First-principles data

When Al0.6P0.4O1.16N0.5 on a gallium nitride substrate is calculated with dielectric-dependent PBE0 (remark: a learned potential made the glass), the calculated insulator gap is 6.744 eV.

We ran dielectric-dependent PBE0 on amorphous Sc0.8Al0.2O1.29N0.14 on GaN (remark: a learned potential made the glass) and found that its calculated insulator gap is 5.190 eV.

We ran dielectric-dependent PBE0 on Zn0.8Hf0.2O1.2 on a gallium nitride substrate (remark: a learned potential made the glass) and found that its calculated insulator gap is 4.005 eV.

When Tm0.6Al0.4O1.5 on a gallium nitride substrate is calculated with dielectric-dependent PBE0 (remark: a learned potential made the glass; 4f levels left out), the calculated insulator gap is 6.273 eV.